Computed values

Au2Bi4Rh (C2/m) by r²SCAN+rVV10 => formation energy -0.02 eV per atom
CeKNaSe3 (P21/m) by r²SCAN+rVV10 => formation energy -1.66 eV per atom
La2Pt2Sb (P4/mbm) by r2SCAN => formation energy -1.25 eV per atom
RbS3YZn (Cmcm) by r²SCAN+rVV10 => formation energy -1.77 eV per atom
Cs5NpO5 (C2/m) by r²SCAN+U => formation energy -2.08 eV per atom
Mg2Y3Zn (P4/mmm) by r2SCAN => formation energy -0.20 eV per atom
Ni5PdSc6 (Cmmm) by r2SCAN => formation energy -0.53 eV per atom
HO6P2Tl (P-1) by r2SCAN => formation energy -1.94 eV per atom
Cu14ZnGe (Amm2) by r2SCAN => formation energy 0.01 eV per atom
CaNi5P3 (Cmcm) by r2SCAN => formation energy -0.77 eV per atom
IrYZn (P-62m) by r2SCAN => formation energy -0.73 eV per atom
Al3Co (P63/mmc) by r2SCAN => formation energy -0.37 eV per atom [lab value: Al3Co (phase not stated): formation enthalpy -36.4 kcal/mol (298 K)]
Br4FeMg (C2/m) by r²SCAN+U+rVV10 => formation energy -1.27 eV per atom
ZrFeGa (Imma) by r2SCAN => formation energy -0.41 eV per atom
CoGaZr (P-62m) by r2SCAN => formation energy -0.53 eV per atom
Ti4CSb2 (Pbam) by r2SCAN => formation energy -0.67 eV per atom